[RPBE on r2SCAN+rVV10 geometries] short-circuited IrO2(100)/HfO2(001)/IrO2(100) capacitor with a polar Pca2_1 film and O-terminated electrodes, 8 cation planes thick, rutile IrO2 strained to fit the film, abrupt single-domain model, polarization counted from cubic fluorite, polarized from bottom to top, with one O moved from the film's outermost layer into the electrode at the bottom interface, one per 79 Å², neutral cell (remark: the same calculation in r2SCAN+rVV10 missed its lab check; the electrode is strained by up to 5.1%; includes a slide or shear of the stack; the film became distorted at an interface): energy to move that O into the electrode = 4.20 eV